Computed values

1. three-Si-backbonded C dangling bond plus NH2 near the interface between SiO2 and the polar faces of 4H-SiC, 1.0 Å into the 4H-SiC from interface 2, the C face, (000-1), of 4H-SiC against SiO2: HSE (remark: one site in one model; one charge is only metastable; a lower structure may be missing; the defect moves or rebonds away from this site; its depth differs with its charge; this method missed its lab check) transition level above valence band of 4H-SiC (+2/+1) -0.40 eV